formula & space group & case & theory & total magnetization of the cell [μ_B] & largest local magnetic moment (spin contribution) [μ_B] \\
\hline
WO3 & P63/mcm & N substituting for O (next to 1 W), 1 in 18 & GGA-PBEsol & 1 & 0.503 \\